GGA-PBEsol gives h-BN-like AlN with 16.7% Y substitution on the cation sublattice, layers constrained to be planar (clamped to the wurtzite phase's (0001) plane at -1% biaxial strain, one quasi-random Al40Y8N48 cell) (remark: not checked against measurements) a unit-cell edge length a of 3.198 angstrom and a lattice constant c of 4.704 angstrom.